First-principles data

Task: estimate the BSE on r2SCAN result for BiO4Zr in P-1, triclinic.
Answer: linear dichroism of the O K edge 4.02 Mb and depth of the O K edge's first peak under the conduction band by the Bethe-Salpeter equation 1.0 eV

Task: estimate the BSE on r2SCAN result for Ba2BiNbO6 in R-3, rhombohedral.
Answer: linear dichroism of the O K edge 0.354 Mb and depth of the O K edge's first peak under the conduction band by the Bethe-Salpeter equation 1.0 eV

Task: estimate the BSE on r2SCAN result for holmium oxysulfate in C2/c, monoclinic.
Answer: linear dichroism of the O K edge 3.11 Mb and depth of the O K edge's first peak under the conduction band by the Bethe-Salpeter equation 1.8 eV

Q: What does BSE on r2SCAN give for barium arsenate in R-3m, rhombohedral?
A: The linear dichroism of the O K edge is 2.03 Mb and the depth of the O K edge's first peak under the conduction band by the Bethe-Salpeter equation is 2.3 eV.